1. UNi2Ge2 [I4/mmm], +1% biaxial strain in the (100) plane: HSE06 density of states within about 0.4 eV of the Fermi energy 0.409 states/eV per atom, highest spin magnetic moment among all atomic sites 2.095 Bohr magnetons